Computed values

According to r2SCAN meta-GGA, interstitial F at the coincidence interface of C54 TiSi2(001) with Ta-terminated WC-type TaN(0001) (one solute atom in 1.38 nm², cells matched 7:19 at the surfaces, in-plane twist 4.2°, TaN strains -1.2% and -1.8%, abc setting ordered shortest to longest) (remark: this method missed its lab check; an idealized interface, with no sites tried inside the TaN; the host has moments that may be an artifact; the conductor would break within itself first) has a change in ideal work of separation per segregant atom, Rice-Wang thermodynamic model, segregant on the TiSi$_2$ fracture surface (negative if embrittling) of -1.84 eV and a segregation-induced change in W$_{sep}$ per unit area (solute staying on the TiSi$_2$ fracture surface) of -0.21 J/m².
According to r2SCAN-D4//ωB97X-D3(BJ), the reaction of Ga(C$_2$H$_5$)$_3$ with HCl to form Ga(C$_2$H$_5$)$_2$Cl and C$_2$H$_6$ in the gas phase (remark: the same calculation in ωB97M-V missed its lab check on activation energies) has a ΔH‡ (298 K, singlet path, vs. separated reactants) of -12.1 kJ mol⁻¹.
According to ωB97M-V//ωB97X-D3(BJ), a ligand-transfer intermediate in the gas-phase reaction AlF$_3$ + AlI$_3$ → AlF$_2$I + AlFI$_2$ (2S+1 = 1, both reactant-side and product-side bonds present) (remark: not checked against measurements) has a H(298 K) − ΣH(free reactants, 298 K) of -152.7 kJ mol⁻¹.
According to CCSD(T)//ωB97X-D3(BJ), the VF$_3$⁻ + F dissociation channel of electron attachment to an isolated VF$_4$ molecule (remark: not checked against measurements; some of this molecule's thresholds have a large triples correction; a structure keeps a stray imaginary mode) has a thermochemical threshold E$_{th}$(0 K) of 2.95 eV.
According to r2SCAN on r2SCAN+rVV10 geometries, the reaction Si-H + HF → Si-F + H2 of one molecule with one Si-H bond in hydrogenated amorphous silicon nitride (SiN:H) with 20% H (modelled as Si44N62H26) (at the bond with the lowest transition state found) (remark: barely checked against measurements; the glass is a bond-switching model; probably about 0.2 eV too low, to judge by coupled cluster on molecules) has a barrier to reaction from the molecule's energetically most favourable state beside the bond of 1.30 eV.
At the ωB97M-V/SMD//B3LYP-D4 level, the aqueous oxidation of the Ge-Ge bond of Ge(SiH3)2(OH)-GeH3 (a cluster model of SiGe) by H2O2 (3 further explicit waters, etchant at 1 mol/L, one-step oxidation) (remark: this method missed its lab check) shows an E$_{el}$(reactant complex) − E$_{el}$(separated reactants) of -37.9 kJ mol⁻¹ and an electronic energy of the product complex relative to the isolated reactants of -411.0 kJ mol⁻¹.
According to rev-vdW-DF2//r2SCAN+rVV10, the reaction Cl* + H* → HCl(g) (recombinative desorption) at the two atoms of one dimer (Si-Cl and Si-H) on otherwise H-covered Si(001)-2×1, strained by +3.0% in its plane (2.51 nm² cell) (remark: r2SCAN+rVV10 missed its lab check on barriers; no saddle was found) has a forward reaction barrier, E$_a$,fwd of 2.79 eV.
According to r2SCAN meta-GGA, melt-quenched Si$_3$N$_4$ thin film on CsCl-type RuAl(110) (layer coverage 49 nm⁻², mean over 2 configurations, surface supercell area 101 Å²) (remark: not checked against measurements; a learned potential made the layer) has a k∥-conserving fraction of electron reflection of 0.39 and a proportion of electrons scattered into another band on reflection of 0.43.
According to transition-state theory on optB88-vdW//r2SCAN+rVV10, the reaction aniline → NHPh* + H* (by N-H scission) on amorphous Al$_2$O$_3$ with 7.2×10¹⁴ OH/cm² (supercell area 1.11 nm², p$_{gas}$ = 10 Pa) (remark: r2SCAN+rVV10 missed its lab check on sticking probabilities; one patch of a glass that a learned potential made; other bonds change too; the product can fall back, so it assumes a further step that takes 1 s; the slab has a lower form; with estimated vibrations) has a log10 of the net rate per site in s⁻¹ at 150 °C, for this reaction in the absence of competing ones of -7.9, a log10 of the net rate per site in s⁻¹ at 250 °C, for this reaction in the absence of competing ones of -7.0, a log10 of the net rate per site in s⁻¹ at 350 °C, for this reaction in the absence of competing ones of -8.0 and a log10 of the net rate per site in s⁻¹ at 450 °C, for this reaction in the absence of competing ones of -8.9.
At the rev-vdW-DF2//r2SCAN+rVV10 level, C2H6 adsorbed on β-Si3N4(0001) with 6.0 OH and 6.0 NH per nm² (coverage 0.67 per nm², intact) (remark: not checked against measurements; the surface is metastable, as it has a lower form) shows an adsorption energy E$_{ads}$ (negative = exothermic) of -0.21 eV.
At the HSE06 on r2SCAN geometries level, an O atom (bonded to 4 Ga; 3.40 Å from the defect) at an O vacancy holding one H (charge +1; as H on metal; the missing O was bonded to 3 Ga; nearest metals Ga at 1.8 Å, Ga at 2.3 Å, Ga at 2.8 Å, Ga at 3.0 Å and Ga at 3.1 Å) in amorphous In-Ga-Zn-O (In:Ga:Zn = 1:4:1) (remark: such values missed their lab check; a learned potential made the glass) shows a C_Q (e²qQ/h) of ¹⁷O of 3.22 MHz.
According to rev-vdW-DF2, Fe grown pseudomorphically on the clean ZrN(100) surface (remark: the same calculation in r2SCAN+rVV10 missed its lab check on wetting) has a formation energy per atom of monolayer 1 relative to the unstrained bulk metal (negative = wetting) of 1.44 eV, a film growth energy per atom for monolayer 2, referenced to the relaxed bulk metal of -0.46 eV, a film growth energy per atom for monolayer 3, referenced to the relaxed bulk metal of 0.33 eV, a γ(1 ML/substrate) − γ(bare substrate), with μ$_{metal}$ = E$_{bulk}$ of 2.20 J/m² and a first-layer binding energy per atom with respect to isolated gas-phase atoms (positive if bound) of 3.59 eV.
According to r2SCAN+rVV10 with PBEsol's Born charges and ε∞, TiO$_2$ crystallized in the anatase phase (single-domain I41/amd film, (001) orientation, biaxial strain of -0.5%, a ≤ b along the ideal anatase axes, fixed cell at 0 K) (remark: this method missed its lab check) has a Tr(ε$_{static}$)/3 of 43.9, an out-of-plane static κ of 27.8, a static relative permittivity along the a axis of 51.9, a static dielectric constant along b of 51.9 and a static permittivity ε$_c$ of 27.8.
At the r2SCAN+rVV10 level, the reaction RuCp2 → C10H9Ru* + H* (by C-H scission; RuCp2 = bis(cyclopentadienyl)ruthenium) at a full inhibitor layer of butylphosphonic acid (bound by BuPO3H2 → PC4H10O3* + ½ H2; 5.7 per nm²), less one molecule per cell, on clean Ru(0001) (A = 1.57 nm² per cell) (remark: not checked against measurements; the reference layer relaxed to a lower form) shows a ΔE$_r$ for forming the adsorbed products from the non-interacting reactants of 1.19 eV.
At the HSE06 on r2SCAN geometries level, a Ga atom (bonded to 4 O; 2.50 Å from the defect) at an O vacancy holding one H (charge -1; as H on metal; the missing O was bonded to 1 In, 1 Ga and 1 Zn; nearest metals Zn at 2.0 Å, In at 2.1 Å, Ga at 2.2 Å, Ga at 2.6 Å and Ga at 2.9 Å) in InGaZnO$_4$ in the amorphous state (remark: such values missed their lab check; a learned potential made the glass; it may ionize in a larger cell; metals trap two of the electrons, and in HSE06 such forms are almost never as stable as charge +1) shows a C_Q(⁷¹Ga) of -18.0 MHz.
At the optB88-vdW//r2SCAN+rVV10 level, the reaction [C11H19O2]* + RuO4 → [C11H19O2]O2RuO2* at a full inhibitor layer of 2,2,6,6-tetramethyl-3,5-heptanedione (enol) (bound by Hthd + OH* → C11H19O2* + H2O; 1.4 per nm²) on amorphous SiO2 with 4.1 OH per nm² (1.45 nm² cell) (remark: not checked against measurements; one patch of a glass that a learned potential made; the reference layer relaxed to a lower form; the slab has a lower form) shows an E$_{TS}$ relative to the separated reactants of 0.03 eV, an activation energy from the adsorbed state of 0.57 eV and a ΔE$_r$ for forming the adsorbed products from the non-interacting reactants of -1.02 eV.
According to r2SCAN meta-GGA, an O atom (bonded to 3 In; 2.82 Å from the defect) at an O vacancy holding one H (charge -1; as H on metal; the missing O was bonded to 3 In and 1 Zn; nearest metals In at 2.0 Å, In at 2.1 Å, Zn at 2.3 Å, In at 2.5 Å and Zn at 3.3 Å) in amorphous In-Ga-Zn-O (In:Ga:Zn = 2:1:1) (remark: not checked against measurements; a learned potential made the glass; it may ionize in a larger cell; metals trap two of the electrons, and in HSE06 such forms are almost never as stable as charge +1; includes a lasting rearrangement of the glass; without the cell's charged background, about 0.2 eV higher per unit of positive charge; with the core hole its sign may differ) has an initial-state O 1s core-level shift (CLS) from the mean O binding energy in the defect-free film of -0.50 eV and an initial-state contribution to the O 1s binding energy shift, referenced to the same atom with no defect present of 0.08 eV.
According to r2SCAN meta-GGA, the Sb$_\text{Al}$ defect in zinc-blende AlP (q = +2) has a Sb displacement from the ideal lattice site of 0.00 Å.
According to PBE0-D3(BJ), the gas-phase reaction Sr(Me-amd)2 → Sr(Me-amd) + Me-amd (Me-amd: N,N'-dimethylacetamidinato) (remark: not checked against measurements) has a BDE at 298 K of 376.7 kJ mol⁻¹ and a reaction entropy ΔS$_r$ (298 K, 1 bar) of 191 J/(mol K).
At the unimolecular rate theory on PBE0-D3(BJ) level, gaseous CHCCHO (10 Pa partial pressure, N$_2$ buffer gas at 100 Pa) (remark: the same calculation in ωB97M-V missed its lab check on main-group rates; faster routes may be missing) shows a log10 of the upper limit to the total single-step unimolecular decomposition rate in s⁻¹ at 100 °C of -31.8, a log10 of the upper limit to the total single-step unimolecular decomposition rate in s⁻¹ at 200 °C of -21.9, a log10 of the upper limit to the total single-step unimolecular decomposition rate in s⁻¹ at 300 °C of -15.6 and a log10 of the upper limit to the total single-step unimolecular decomposition rate in s⁻¹ at 400 °C of -11.3.
At the rev-vdW-DF2 level, an adlayer of acac on Al-terminated θ-CuAl2(001) (1.46 nm² cell, acac: acetylacetonate) (remark: the surface itself rearranges) shows a Φ(θ = 4.1 nm⁻²) of 2.64 eV.
At the DFT (PBEsol) level, a single Sb adatom on W(110) (unreacted with the surface) (remark: the same calculation in r2SCAN+rVV10 missed its lab check) shows an E$_{bind}$ vs. free atom (> 0 if bound) of 5.05 eV.
At the HSE06 hybrid DFT level, YMgZn in P$\bar{6}$2m, #189 (relaxed using the r2SCAN functional) shows a ⟨v$_F$⟩ of 4.80 ×10⁵ m/s.
According to harmonic transition-state theory on RPBE//rev-vdW-DF2, the reaction AlH2I* → AlH2* + I* on Al/Ni-terminated NiAl(110) has a log₁₀ of the forward rate constant k$_f$ (s⁻¹) at 200 °C of 10.4, a log₁₀ of the forward rate constant k$_f$ (s⁻¹) at 300 °C of 10.8, a log₁₀ of the forward rate constant k$_f$ (s⁻¹) at 400 °C of 11.1, a log10 of the backward rate constant in site⁻¹ s⁻¹ at 300 °C and unit coverages of 11.1 and a log10 of the reaction probability per incident gas molecule at 300 °C of 0.0.
According to harmonic transition-state theory on RPBE//rev-vdW-DF2, the reaction SiH3SiH2* → SiH3* + SiH2* on Si-terminated IrSi(011) (axes b < a < c) (remark: further bonds break past the saddle) has a log10 of the backward rate constant in site⁻¹ s⁻¹ at 300 °C and unit coverages of 1.4.
According to r2SCAN ΔSCF on r2SCAN+rVV10 geometries, an O atom (in C2H3O2; bonded to C; accepting 2 H bonds from O) of reacted acetic acid (split into C2H3O2 (on Zr) and H (on O)) on surface-hydroxylated m-ZrO$_2$($\bar{1}$11) (4.5 OH_br/nm²) (adsorbed at an areal density of 0.75/nm²) (remark: its lab check passed, but had no case like this; other products may be lower) has an O 1s binding energy (referenced to the vacuum level of the adsorbate-free surface, calibrated to one measured line) of 536.46 eV, an O 1s BE shift from the substrate signal of 1.80 eV, an O 1s CLS in the initial-state approximation, relative to the substrate peak of 0.55 eV and a final-state relaxation term in BE(O 1s) − BE(substrate O 1s) of 1.25 eV.
At the r2SCAN meta-GGA level, a Ga atom (bonded to 4 O at 1.83 to 1.88 Å) in amorphous In-Ga-Zn-O (In:Ga:Zn = 1:1:2) (defect-free, melt-quenched sample 3) (remark: such values missed their lab check; a learned potential made the glass) shows a C_Q(⁷¹Ga) of 9.8 MHz and a quadrupolar asymmetry parameter η$_Q$ of 0.19.
According to LAK on r2SCAN geometries, an O atom (neighbours Zn at 1.99 Å (which has 4 O), In at 2.10 Å (4 O), In at 2.13 Å (6 O), In at 2.54 Å (7 O); 3.53 Å from the defect) at an O vacancy (charge +1; the missing O was bonded to 3 In and 1 Ga; nearest metals In at 2.0 Å, In at 2.2 Å, In at 2.3 Å, Ga at 2.9 Å and Zn at 3.2 Å) in amorphous In-Ga-Zn-O (In:Ga:Zn = 3:1:2) (remark: not checked against measurements; a learned potential made the glass; this form is never the stable one in HSE06) has a ¹⁷O isotropic hfcc of -44.8 MHz, an oxygen-17 principal hyperfine parameter A of smallest magnitude of -31.1 MHz, an intermediate-magnitude principal value of the ¹⁷O hyperfine tensor of -31.3 MHz and a ¹⁷O hyperfine principal value (largest in magnitude) of -72.2 MHz.
According to r2SCAN meta-GGA, an O vacancy with added 2 H near the interface of amorphous HfO2 on amorphous In3GaZn2O8 (2.9 Å into the amorphous In3GaZn2O8 from interface 1) (remark: one site in one model; includes a wider rearrangement of the stack; a lower structure may be missing; the passivant doesn't stay bonded at the defect; not checked against measurements) has a passivation reaction energy referenced to H$_2$ molecules, with the Fermi level at mid-gap of amorphous In$_3$GaZn$_2$O$_8$ (negative = exothermic) of -1.55 eV.
At the r2SCAN+rVV10 level, a free-standing (111) film of 5 cation layers cut from polar orthorhombic (Pca21) Hf0.5Zr0.5O2 (polar axis c, Hf and Zr in alternate planes, in-plane lattice relaxed, with areas as cut, bare) (remark: not checked against measurements; the k-mesh can miss a band edge) shows an ionization potential of the positively poled surface of 5.23 eV, an ionization energy of the negative polar surface of 7.33 eV, an electron affinity of the positive polar surface of 2.47 eV, an E$_{vac}$ − E$_{CBM}$ at the negative polar face of 4.57 eV and a calculated band gap (counting any surface states) of 2.76 eV.
At the r2SCAN+rVV10 level, Al$_{0.67}$Sc$_{0.33}$N (wurtzite), La content 16.7% of cation sites ((0001) film, in-plane biaxial strain +2%, a single quasi-random Al$_{24}$Sc$_{16}$La$_8$N$_{48}$ configuration) shows a crystallographic density of 4.114 g/cc, an effective polar-mode frequency perpendicular to the c-axis of 460 cm-1 and an effective polar-mode frequency along the c-axis of 390 cm-1.
At the HSE06 hybrid DFT level, the Mg$_\text{Sr}$ defect in tausonite (SrTiO$_3$) shows a minimum stable charge q$_{min}$ of 0.00 e.